Simulation summary

Q: What does HSE06 give for a 2D slab of ReNbS$_2$Te$_2$?
A: The theoretical E$_g$ is 1.3 eV.

Q: What does PBE give for LuYO$_3$ in P3m1 (+1% [11-20] uniaxial strain)?
A: The strain energy per atom is 0.274 meV/atom and the axial stress under uniaxial loading (tensile positive) is 0.644 GPa.